Relaxed structures from a DFT study of interstitial O near the interface of monoclinic HfO2(001) on amorphous SiO2

They can include metastable forms and reference structures, such as a clean host or a free molecule. Learned potentials proposed many of the starting structures, and made any amorphous part.

A periodic cell (Hf50O179Si39, charge -2), relaxed in r2SCAN:
268
Lattice="11.4649 0 0 0.1224 11.5557 0 0 0 26.6217" pbc="T T T"
O 10.529 1.819 0.121
O 0.57 4.064 0.067
O 2.892 8.632 0.104
O 7.951 8.827 0.118
O 3.48 11.3 0.103
O 1.169 6.722 0.188
O 6.177 4.152 0.298
O 2.795 2.271 0.529
O 9.675 5.276 0.536
O 0.605 9.296 0.543
O 7.484 0.23 0.614
Hf 5.705 11.402 0.716
O 5.442 6.99 0.793
Hf 3.529 6.759 1.003
Hf 10.008 9.003 1.005
Hf 7.783 4.468 1.247
Hf 0.803 2.202 1.26
Hf 9.15 0.763 1.425
Hf 4.759 3.185 1.412
Hf 0.148 5.557 1.607
Hf 2.428 10.082 1.585
O 3.614 4.857 1.738
Hf 6.826 7.97 1.688
O 1.218 0.294 1.806
O 8.336 2.664 1.794
O 5.86 9.714 1.879
O 10.641 7.328 1.991
O 5.494 1.416 2.347
O 10.155 10.66 2.409
O 7.758 6.144 2.45
O 0.942 3.739 2.569
O 3.306 8.336 2.566
O 8.624 8.644 2.717
O 10.834 1.713 2.763
O 6.32 3.994 2.818
O 1.717 6.25 2.792
O 3.878 10.956 2.798
O 10.358 5.09 3.236
O 8.157 0.537 3.271
O 3.617 2.857 3.284
O 1.297 9.735 3.338
O 5.923 7.58 3.51
Hf 0.263 0.006 3.737
Hf 7.168 2.272 3.701
Hf 2.624 4.588 3.738
Hf 9.491 6.941 3.72
Hf 4.853 9.341 3.768
Hf 3.986 1.038 4.069
Hf 1.769 7.887 4.144
Hf 8.685 10.28 4.114
Hf 10.903 3.305 4.206
Hf 6.327 5.67 4.183
O 1.973 0.838 4.418
O 4.331 5.408 4.435
O 6.659 10.033 4.442
O 8.871 3.018 4.496
O 11.214 7.543 4.541
O 5.892 1.313 5.027
O 1.341 3.609 5.143
O 8.227 5.922 5.108
O 3.657 8.24 5.137
O 10.571 10.524 5.066
O 11.179 1.462 5.372
O 6.612 3.784 5.384
O 2.066 6.04 5.386
O 8.941 8.378 5.365
O 4.383 10.711 5.373
O 10.492 4.367 5.948
O 8.28 11.296 5.887
O 3.642 1.947 6
O 1.376 8.732 5.99
O 5.95 6.557 6.058
Hf 6.29 10.961 6.315
Hf 8.489 4.025 6.359
Hf 3.914 6.349 6.378
Hf 10.844 8.575 6.367
Hf 1.683 1.613 6.48
Hf 9.922 0.402 6.728
Hf 5.345 2.772 6.749
Hf 3.079 9.613 6.73
Hf 0.768 5.016 6.8
Hf 7.679 7.348 6.804
O 1.781 11.166 6.757
O 8.933 2.209 7.111
O 4.279 4.501 7.079
O 6.689 9.131 7.096
O 11.28 6.8 7.229
O 6.127 1.008 7.658
O 3.981 7.912 7.743
O 10.864 10.223 7.687
O 1.626 3.355 7.764
O 8.537 5.634 7.756
O 11.461 1.248 8.006
O 7.027 3.607 7.99
O 2.401 5.901 8.024
O 9.339 8.147 8.012
O 4.699 10.473 7.987
O 8.732 0.048 8.412
O 2.567 0.975 8.495
O 2.032 9.309 8.542
O 11.083 4.65 8.587
O 4.525 2.611 8.665
O 6.672 7.064 8.683
Hf 7.834 1.823 8.923
Hf 1.172 11.131 8.938
Hf 3.285 4.197 8.996
Hf 5.673 8.841 8.992
Hf 10.18 6.451 9.068
Hf 4.412 0.636 9.229
Hf 9.435 9.841 9.291
Hf 0.124 2.843 9.406
Hf 7.08 5.196 9.425
Hf 2.434 7.518 9.415
O 7.425 9.538 9.708
O 5.038 5.069 9.753
O 9.552 2.401 9.875
O 0.46 7.032 9.935
O 6.525 0.888 10.274
O 4.328 7.813 10.321
O 11.26 10.143 10.269
O 1.964 3.202 10.368
O 8.911 5.393 10.404
O 2.71 11.116 10.503
O 7.222 3.361 10.585
O 2.765 5.638 10.623
O 5.208 10.202 10.645
O 0.448 1.056 10.654
O 9.623 7.946 10.735
O 9.01 11.119 10.858
O 4.102 1.639 10.99
O 1.979 8.717 11.134
O 11.134 3.957 11.186
Hf 4.674 6.048 11.524
O 6.665 6.213 11.477
Hf 9.113 3.518 11.606
Hf 7.225 10.546 11.578
Hf 2.252 1.241 11.708
Hf 11.496 8.211 11.717
Hf 3.603 9.676 11.74
Hf 5.905 2.164 11.795
Hf 1.384 4.657 11.974
Hf 10.611 11.492 11.981
O 4.977 4.014 12.317
Hf 8.332 7.077 12.345
O 7.441 8.812 12.411
O 1.384 6.832 12.668
O 5.92 0.151 12.775
O 10.966 9.759 12.794
O 9.955 1.943 12.88
O 7.581 2.429 12.922
O 2.418 3.093 12.887
O 3.915 7.818 12.883
O 3.577 11.374 12.907
O 0.842 0.492 13.129
O 9.102 4.843 13.119
O 10.371 6.942 13.11
O 3.319 5.415 13.243
O 8.723 11.458 13.26
Si 3.883 3.567 13.495
O 4.54 1.994 13.566
O 0.305 4.693 13.627
Si 2.729 6.916 13.553
Si 8.611 1.438 13.731
Si 10.402 5.463 13.901
Si 4.822 0.377 14.001
O 1.756 9.717 14.222
O 8.044 6.969 14.366
Si 1.061 11.203 14.485
O 4.04 3.905 15.045
O 2.438 7.334 15.097
O 4.346 10.827 15.124
O 5.971 0.806 15.175
O 11.068 11.013 15.195
O 8.373 1.741 15.332
O 10.242 5.267 15.515
Si 1.764 8.736 15.539
O 9.108 9.103 15.506
O 1.904 0.37 15.579
Si 8.283 7.706 15.756
O 0.215 8.589 15.959
Si 10.501 9.72 16.012
Si 6.927 1.625 16.121
Si 3.226 11.03 16.249
O 6.222 3.08 16.434
Si 4.751 3.761 16.463
O 6.85 7.931 16.461
O 2.607 9.565 16.657
O 4.865 5.296 16.943
Si 10.229 5.799 17.029
O 9.088 6.937 16.978
O 3.686 2.948 17.377
O 0.206 6.423 17.427
O 10.315 10.162 17.541
O 3.583 0.29 17.56
O 7.122 0.912 17.584
O 4.63 7.836 17.724
Si 6.154 8.41 17.814
O 6.372 9.996 17.839
Si 4.232 6.29 18.03
O 9.981 4.696 18.237
O 2.65 6.126 18.182
Si 3.199 1.705 18.264
O 1.61 1.751 18.571
Si 7.047 11.237 18.619
Si 1.166 6.413 18.714
Si 10.093 10.667 19.037
O 6.708 7.808 19.242
O 10.836 0.452 19.255
O 8.504 10.894 19.272
O 4.942 5.845 19.412
O 1.131 7.815 19.496
Si 0.486 1.513 19.72
O 4.007 1.81 19.651
Si 10.725 4.407 19.676
O 0.639 5.26 19.716
O 5.992 11.487 19.821
O 11.122 2.873 19.928
Si 6.189 6.561 20.136
O 10.691 9.563 20.072
O 7.413 5.539 20.347
O 1.844 10.123 20.413
Si 0.683 8.98 20.491
Si 4.839 0.852 20.64
O 9.809 4.836 20.945
O 1.237 1.02 21.092
O 3.707 0.015 21.487
O 5.821 1.771 21.517
Si 2.226 11.255 21.525
Si 8.346 5.037 21.57
O 5.572 6.924 21.605
O 5.241 4.262 21.985
O 0.605 8.479 22.037
O 7.751 3.617 22.141
Si 6.242 3.048 22.382
Si 5.073 5.752 22.615
O 8.331 6.189 22.732
O 1.732 10.64 22.969
O 3.574 5.881 23.135
Si 0.781 9.352 23.395
O 6.064 2.509 23.906
O 6.037 5.803 23.913
O 10.8 9.823 23.915
Si 7.421 6.599 24.035
O 10.147 0.695 24.345
O 7.127 8.161 24.272
O 11.293 2.959 24.432
O 1.717 4.705 24.353
O 8.306 10.393 24.497
O 3.547 1.425 24.6
Si 3.228 5.197 24.581
O 1.367 8.447 24.6
O 10.717 5.468 24.766
Si 9.833 10.751 24.806
Si 4.816 2.438 24.916
O 4.135 3.893 24.923
Si 0.36 4.345 25.085
Si 11.128 1.587 25.227
O 8.167 6.018 25.349
Si 7.289 9.414 25.314
O 1.154 1.014 25.669
O 3.46 6.23 25.735
O 5.959 10.205 25.713
Si 9.718 6.205 25.799
Si 2.785 1.069 25.997
O 10.16 7.722 25.992
Si 1.395 8.215 26.205
O 5.236 1.831 26.373
O 10.009 10.738 26.418

A periodic cell (Hf50O179Si39, charge -1, net moment 1 μB), relaxed in r2SCAN:
268
Lattice="11.4649 0 0 0.1224 11.5557 0 0 0 26.6217" pbc="T T T"
O 10.502 1.833 0.121
O 0.531 4.079 0.066
O 2.885 8.639 0.108
O 7.942 8.829 0.119
O 3.464 11.323 0.096
O 1.165 6.733 0.2
O 6.192 4.165 0.311
O 2.796 2.298 0.524
O 9.642 5.309 0.511
O 0.596 9.315 0.527
O 7.465 0.248 0.641
Hf 5.689 11.406 0.721
O 5.451 7.015 0.79
Hf 3.54 6.779 0.999
Hf 10.006 9.015 0.996
Hf 0.795 2.23 1.238
Hf 7.792 4.483 1.266
Hf 9.139 0.778 1.426
Hf 4.763 3.194 1.399
Hf 0.146 5.584 1.593
Hf 2.429 10.101 1.569
Hf 6.838 7.979 1.696
O 1.21 0.312 1.78
O 8.336 2.678 1.822
O 3.638 4.882 1.754
O 5.887 9.729 1.907
O 10.644 7.35 2.004
O 5.502 1.443 2.369
O 10.155 10.683 2.415
O 7.77 6.163 2.472
O 0.941 3.773 2.55
O 3.32 8.363 2.582
O 10.837 1.744 2.749
O 8.635 8.667 2.738
O 6.324 4.014 2.835
O 1.723 6.28 2.794
O 3.894 10.972 2.782
O 10.35 5.114 3.231
O 8.168 0.554 3.308
O 3.593 2.858 3.255
O 1.28 9.742 3.29
O 5.925 7.585 3.519
Hf 0.238 0.006 3.675
Hf 7.175 2.294 3.715
Hf 2.652 4.619 3.706
Hf 9.52 6.974 3.735
Hf 4.872 9.355 3.771
Hf 4.008 1.054 4.055
Hf 1.805 7.931 4.147
Hf 8.697 10.296 4.128
Hf 10.891 3.35 4.17
Hf 6.356 5.685 4.193
O 1.97 0.8 4.398
O 8.887 3.039 4.508
O 4.356 5.405 4.462
O 6.687 10.028 4.481
O 11.259 7.561 4.563
O 5.908 1.312 5.058
O 1.349 3.632 5.099
O 8.259 5.929 5.119
O 10.585 10.55 5.059
O 3.686 8.248 5.165
O 11.179 1.465 5.34
O 6.638 3.779 5.399
O 2.096 6.077 5.396
O 8.987 8.39 5.392
O 4.412 10.726 5.368
O 3.638 2.014 5.938
O 1.405 8.949 5.939
O 10.534 4.375 5.961
O 8.316 11.282 5.959
O 5.995 6.583 6.07
Hf 1.626 1.73 6.298
Hf 6.316 10.951 6.339
Hf 8.516 4.045 6.369
Hf 3.963 6.352 6.382
Hf 10.888 8.622 6.369
Hf 9.94 0.412 6.744
Hf 5.365 2.736 6.75
Hf 0.817 5.054 6.792
Hf 7.73 7.355 6.82
Hf 3.152 9.645 6.766
O 2.148 11.422 7.009
O 8.987 2.217 7.13
O 4.392 4.509 7.102
O 6.759 9.135 7.135
O 11.358 6.854 7.232
O 6.264 1.022 7.706
O 1.697 3.338 7.698
O 10.925 10.273 7.656
O 8.61 5.651 7.759
O 4.054 7.941 7.765
O 0.135 1.287 7.938
O 7.064 3.615 8.007
O 2.488 5.897 8.014
O 4.818 10.514 7.979
O 9.394 8.192 8.065
O 2.074 9.311 8.525
O 8.885 0.083 8.58
O 4.385 2.449 8.589
O 11.196 4.699 8.598
O 6.738 7.068 8.702
Hf 1.151 11.123 8.88
Hf 7.94 1.875 8.951
Hf 3.391 4.21 8.979
Hf 5.703 8.83 9.021
Hf 10.284 6.506 9.085
Hf 4.779 0.59 9.356
Hf 0.197 2.889 9.362
Hf 7.159 5.219 9.434
Hf 2.568 7.527 9.441
Hf 9.406 9.817 9.416
O 2.761 0.388 9.569
O 9.664 2.496 9.814
O 5.16 4.934 9.786
O 7.414 9.577 9.799
O 0.581 7.025 9.934
O 11.338 10.088 10.194
O 2.061 3.2 10.271
O 6.682 0.849 10.361
O 9.036 5.37 10.367
O 4.482 7.743 10.368
O 0.509 0.989 10.524
O 7.364 3.322 10.59
O 2.914 5.595 10.627
O 5.141 10.243 10.626
O 9.745 7.916 10.776
O 4.394 1.595 11.135
O 2.165 8.704 11.064
O 11.285 3.855 11.241
O 9.058 10.844 11.242
Hf 2.378 1.3 11.483
O 6.807 6.16 11.464
Hf 9.244 3.635 11.583
Hf 4.79 5.943 11.613
Hf 7.068 10.514 11.719
Hf 0.231 8.152 11.761
Hf 10.915 11.38 11.824
Hf 6.221 2.207 11.949
Hf 1.558 4.622 12.025
Hf 3.763 9.447 12.047
O 2.737 11.087 12.122
Hf 8.444 7.063 12.387
O 9.577 1.53 12.486
O 5.147 3.992 12.465
O 7.502 8.793 12.463
O 1.561 6.71 12.589
O 2.605 2.97 12.793
O 11.26 9.743 12.771
O 4.225 7.506 12.95
O 7.321 0.649 13.02
O 9.361 5.001 13.046
O 7.789 3.044 13.134
O 0.519 0.828 13.226
O 10.551 7.065 13.217
O 5.248 10.714 13.184
O 3.351 5.292 13.33
Si 3.966 3.518 13.538
O 4.906 1.896 13.62
Si 2.805 6.959 13.649
O 0.453 4.689 13.661
O 2.347 8.874 13.672
Si 8.432 1.704 13.849
Si 10.61 5.561 13.938
Si 4.76 0.353 14.232
O 8.024 6.892 14.351
O 10.054 1.992 14.541
O 3.207 0.273 14.669
Si 11.255 0.823 14.656
O 10.432 11.076 14.957
O 3.766 3.532 15.119
Si 1.788 8.714 15.193
O 2.396 7.155 15.259
O 7.846 1.604 15.389
O 10.407 5.403 15.54
O 0.19 8.732 15.463
O 5.619 0.311 15.599
O 9.013 8.975 15.605
O 0.917 0.8 15.833
Si 8.149 7.6 15.772
Si 10.414 9.713 15.85
Si 2.455 11.537 15.981
O 2.325 9.922 16.14
Si 6.567 1.398 16.337
O 6.686 7.912 16.374
Si 4.456 3.684 16.548
O 5.822 2.823 16.598
O 4.678 5.268 16.761
O 8.829 6.736 16.993
Si 10.149 5.817 17.071
O 3.091 0.52 17.291
O 10.508 10.149 17.411
O 3.376 3.158 17.626
O 11.409 6.682 17.632
O 4.44 7.801 17.612
Si 5.971 8.355 17.736
O 6.966 0.82 17.797
Si 4.048 6.244 17.887
O 6.182 9.937 17.86
O 2.469 6.057 18.041
O 9.979 4.595 18.165
Si 2.971 1.762 18.312
Si 6.974 11.048 18.719
O 1.445 1.833 18.799
Si 1.074 6.394 18.751
Si 10.112 10.527 18.927
O 6.54 7.719 19.135
O 8.496 10.616 19.12
O 10.721 0.361 19.317
O 4.783 5.77 19.256
O 4.023 1.522 19.492
Si 10.634 4.349 19.656
O 0.579 5.15 19.667
O 1.28 7.696 19.668
Si 0.294 1.468 19.865
O 10.721 9.395 19.924
Si 6.013 6.475 20.021
O 6.027 11.263 20.024
O 10.885 2.808 20.052
O 7.247 5.471 20.266
Si 0.689 8.917 20.512
O 1.796 10.114 20.459
Si 4.809 0.728 20.642
O 9.694 4.914 20.849
O 1.067 0.963 21.222
O 5.739 1.779 21.43
O 3.623 0.029 21.54
Si 8.229 5.051 21.482
O 5.403 6.869 21.484
Si 2.149 11.24 21.585
O 5.15 4.238 21.985
O 7.675 3.626 22.086
O 0.514 8.485 22.068
Si 6.176 3.029 22.326
Si 4.992 5.745 22.575
O 8.232 6.229 22.621
O 1.702 10.606 23.032
O 3.513 5.875 23.149
Si 0.734 9.331 23.428
O 6.031 2.464 23.849
O 5.985 5.857 23.849
Si 7.383 6.627 23.962
O 10.765 9.805 23.977
O 10.132 0.697 24.346
O 7.105 8.187 24.253
O 11.225 2.984 24.431
O 1.727 4.638 24.385
O 8.273 10.423 24.521
O 3.53 1.439 24.596
Si 3.222 5.177 24.595
O 1.343 8.408 24.605
O 10.739 5.514 24.756
Si 9.803 10.766 24.827
Si 4.816 2.431 24.898
O 4.17 3.901 24.938
Si 0.337 4.353 25.079
Si 11.096 1.609 25.223
O 8.172 6.035 25.249
Si 7.268 9.417 25.315
O 1.135 1.07 25.676
O 5.938 10.2 25.741
O 3.445 6.213 25.753
Si 9.697 6.227 25.763
Si 2.77 1.095 25.99
O 10.146 7.737 26.003
Si 1.386 8.219 26.207
O 5.241 1.835 26.365
O 9.978 10.766 26.442

A periodic cell (Hf50O179Si39, net moment 2 μB), relaxed in r2SCAN:
268
Lattice="11.4649 0 0 0.1224 11.5557 0 0 0 26.6217" pbc="T T T"
O 10.496 1.832 0.126
O 0.531 4.078 0.069
O 2.881 8.637 0.106
O 7.936 8.829 0.126
O 3.456 11.321 0.109
O 1.167 6.733 0.207
O 6.172 4.162 0.322
O 2.792 2.295 0.53
O 9.632 5.302 0.519
O 0.591 9.309 0.523
O 7.458 0.244 0.646
Hf 5.685 11.4 0.71
O 5.448 7.012 0.786
Hf 3.537 6.773 0.981
Hf 10 9.009 0.992
Hf 0.789 2.226 1.238
Hf 7.778 4.479 1.267
Hf 9.132 0.775 1.425
Hf 4.744 3.186 1.399
Hf 0.137 5.581 1.591
Hf 2.416 10.092 1.569
Hf 6.827 7.98 1.696
O 1.203 0.307 1.794
O 8.318 2.672 1.831
O 3.624 4.883 1.768
O 5.868 9.726 1.916
O 10.635 7.347 2.015
O 5.486 1.438 2.381
O 10.142 10.679 2.421
O 7.756 6.158 2.477
O 0.924 3.768 2.556
O 3.302 8.351 2.589
O 8.622 8.661 2.746
O 10.826 1.738 2.755
O 6.308 4.009 2.844
O 1.696 6.271 2.819
O 3.869 10.958 2.806
O 10.333 5.106 3.235
O 8.153 0.544 3.314
O 3.561 2.841 3.256
O 1.257 9.726 3.291
O 5.904 7.573 3.523
Hf 7.152 2.282 3.711
Hf 2.635 4.609 3.707
Hf 9.505 6.962 3.732
Hf 0.342 11.547 3.673
Hf 4.852 9.341 3.777
Hf 3.988 1.043 4.057
Hf 8.677 10.288 4.125
Hf 10.873 3.343 4.165
Hf 6.336 5.677 4.189
Hf 1.789 7.924 4.15
O 1.953 0.768 4.43
O 8.868 3.03 4.513
O 4.337 5.384 4.486
O 6.667 10.015 4.492
O 11.243 7.549 4.58
O 5.885 1.294 5.071
O 1.328 3.618 5.11
O 8.234 5.915 5.125
O 10.561 10.537 5.067
O 3.667 8.229 5.184
O 11.159 1.452 5.348
O 6.611 3.757 5.408
O 2.079 6.065 5.421
O 8.967 8.374 5.402
O 4.39 10.705 5.391
O 3.615 2.015 5.94
O 1.387 8.963 5.949
O 10.513 4.369 5.966
O 8.293 11.268 5.97
O 5.974 6.569 6.081
Hf 1.607 1.717 6.298
Hf 6.295 10.938 6.342
Hf 8.494 4.033 6.358
Hf 3.948 6.331 6.391
Hf 10.87 8.61 6.367
Hf 9.917 0.401 6.735
Hf 5.343 2.711 6.752
Hf 0.795 5.041 6.792
Hf 7.709 7.343 6.816
Hf 3.136 9.627 6.782
O 8.963 2.204 7.135
O 4.377 4.487 7.134
O 6.732 9.119 7.148
O 2.171 11.43 7.08
O 11.351 6.848 7.252
O 6.24 1.01 7.724
O 1.674 3.326 7.716
O 10.908 10.266 7.664
O 8.589 5.639 7.764
O 4.032 7.925 7.791
O 0.113 1.273 7.938
O 7.038 3.601 8.011
O 2.471 5.871 8.043
O 4.796 10.502 8.006
O 9.375 8.179 8.073
O 8.868 0.072 8.592
O 4.323 2.396 8.606
O 11.167 4.684 8.602
O 2.042 9.282 8.554
O 6.716 7.051 8.716
Hf 7.917 1.86 8.941
Hf 1.101 11.094 8.885
Hf 3.367 4.18 8.983
Hf 5.685 8.813 9.026
Hf 10.262 6.49 9.083
Hf 0.154 2.871 9.347
Hf 4.767 0.558 9.391
Hf 7.153 5.199 9.42
Hf 2.541 7.499 9.448
Hf 9.378 9.802 9.411
O 2.735 0.286 9.694
O 9.636 2.494 9.813
O 5.14 4.914 9.794
O 7.393 9.572 9.801
O 0.563 6.969 9.965
O 11.313 10.054 10.198
O 2.035 3.138 10.294
O 6.643 0.835 10.367
O 9.018 5.344 10.365
O 4.467 7.73 10.413
O 0.458 0.982 10.505
O 7.338 3.307 10.589
O 5.124 10.217 10.638
O 2.893 5.547 10.675
O 9.72 7.893 10.788
O 2.153 8.604 11.109
O 4.336 1.569 11.181
O 11.277 3.833 11.254
O 9.046 10.81 11.259
Hf 2.287 1.381 11.512
O 6.796 6.135 11.47
Hf 9.222 3.623 11.582
Hf 4.804 5.902 11.599
Hf 7.045 10.498 11.72
Hf 0.203 8.102 11.771
O 2.583 10.99 11.843
Hf 10.905 11.335 11.821
Hf 6.202 2.196 11.945
Hf 1.521 4.607 12.049
Hf 3.775 9.33 12.063
Hf 8.425 7.056 12.399
O 9.573 1.484 12.485
O 5.121 3.98 12.487
O 7.437 8.767 12.461
O 1.569 6.723 12.695
O 2.586 2.968 12.831
O 11.293 9.712 12.765
O 7.296 0.636 13.01
O 9.336 4.988 13.047
O 4.172 7.45 12.986
O 7.782 3.02 13.119
O 5.192 10.731 13.144
O 0.592 0.866 13.155
O 10.536 7.042 13.218
O 3.332 5.208 13.433
O 4.928 1.91 13.635
Si 3.975 3.454 13.587
O 0.426 4.679 13.677
Si 2.846 6.769 13.708
O 2.482 9.333 13.68
Si 8.431 1.68 13.832
Si 10.574 5.544 13.956
Si 4.763 0.355 14.223
O 8.052 6.907 14.362
O 10.087 2.056 14.472
O 3.187 0.343 14.586
Si 11.297 0.901 14.594
O 10.479 11.143 14.863
Si 1.882 8.925 15.118
O 3.74 3.452 15.169
O 2.474 7.361 15.179
O 7.883 1.555 15.376
O 0.281 8.849 15.38
O 9.091 9.01 15.523
O 5.625 0.307 15.582
O 10.381 5.389 15.553
O 0.94 0.911 15.779
Si 8.207 7.655 15.765
Si 10.474 9.782 15.78
Si 2.36 0.104 15.953
O 2.356 10.057 16.192
Si 6.588 1.392 16.323
O 6.75 7.986 16.362
O 5.871 2.839 16.548
Si 4.502 3.701 16.556
O 4.701 5.302 16.672
O 8.892 6.819 16.998
Si 10.175 5.85 17.085
O 3.166 0.694 17.2
O 10.54 10.229 17.336
O 11.472 6.689 17.592
O 4.495 7.813 17.582
O 3.491 3.255 17.731
Si 6.018 8.379 17.734
O 6.97 0.836 17.791
Si 4.103 6.255 17.846
O 6.204 9.96 17.876
O 2.521 6.081 18.007
O 9.989 4.645 18.188
Si 3.037 1.833 18.333
Si 1.126 6.411 18.728
Si 7.014 11.066 18.725
O 1.504 1.875 18.793
Si 10.166 10.565 18.873
O 6.584 7.722 19.123
O 8.55 10.649 19.08
O 4.862 5.747 19.186
O 10.784 0.389 19.28
O 4.067 1.486 19.498
O 0.619 5.173 19.646
Si 10.67 4.376 19.666
O 1.327 7.708 19.651
O 10.778 9.412 19.843
Si 0.347 1.494 19.852
O 10.932 2.831 20.04
Si 6.056 6.467 19.997
O 6.09 11.266 20.047
O 7.293 5.477 20.268
Si 0.725 8.934 20.483
O 1.838 10.124 20.451
Si 4.854 0.715 20.663
O 9.736 4.921 20.874
O 1.115 0.976 21.206
O 5.776 1.773 21.446
O 5.4 6.85 21.444
Si 8.264 5.056 21.494
O 3.663 0.021 21.558
Si 2.184 11.245 21.584
O 5.166 4.227 21.972
O 0.511 8.512 22.039
O 7.698 3.636 22.101
Si 6.2 3.032 22.335
Si 4.997 5.736 22.549
O 8.252 6.236 22.631
O 1.711 10.612 23.026
O 3.519 5.861 23.131
Si 0.738 9.338 23.413
O 5.986 5.86 23.826
O 6.039 2.473 23.861
Si 7.385 6.624 23.962
O 10.771 9.808 23.976
O 7.105 8.181 24.259
O 10.128 0.696 24.351
O 11.229 2.981 24.434
O 1.723 4.647 24.382
O 8.274 10.418 24.526
O 3.53 1.433 24.601
Si 3.224 5.174 24.579
O 1.339 8.407 24.595
O 10.731 5.508 24.763
Si 9.804 10.763 24.827
Si 4.816 2.429 24.899
O 4.162 3.896 24.94
Si 0.337 4.352 25.079
Si 11.092 1.608 25.226
O 8.159 6.026 25.258
Si 7.268 9.412 25.315
O 1.131 1.07 25.69
O 3.447 6.212 25.739
O 5.936 10.194 25.742
Si 9.685 6.216 25.767
Si 2.768 1.092 25.993
O 10.137 7.726 26.011
Si 1.382 8.217 26.197
O 5.235 1.83 26.37
O 9.974 10.762 26.445
